r2SCAN meta-GGA gives CrFeIr2 (Pmmm) a magnetization M of 0.00 μB/atom.

r2SCAN meta-GGA predicts that Mg2CrPt9 (P4/mmm) has a magnetization M of 0.00 μB/atom.

r2SCAN meta-GGA gives Ba2Sr6Pt (Fm-3m) a magnetization M of 0.04 μB/atom.

r²SCAN+rVV10 predicts that Sr4InN (Cmcm) has a magnetization M of 0.02 μB/atom.

r²SCAN+U gives AmVSi2O7 (C2) a magnetization M of 0.73 μB/atom.

r2SCAN meta-GGA predicts that SrZnPuO5 (C2/c) has a magnetization M of 0.00 μB/atom.

r2SCAN meta-GGA predicts that MoCr2Si (Ama2) has a magnetization M of 0.00 μB/atom.

r²SCAN+rVV10 gives BaU2Te5 (I4/mcm) a magnetization M of 0.00 μB/atom.

r²SCAN+U predicts that Co3O2F4 (P-1) has a magnetization M of 0.11 μB/atom.

r²SCAN+U+rVV10 gives CsCrI3 (Pbcn) a magnetization M of 0.00 μB/atom.

r²SCAN+rVV10 gives PbCeCu2Cl8 (P-1) a magnetization M of 0.00 μB/atom.

r²SCAN+U predicts that NiAlF5 (Immm) has a magnetization M of 0.00 μB/atom.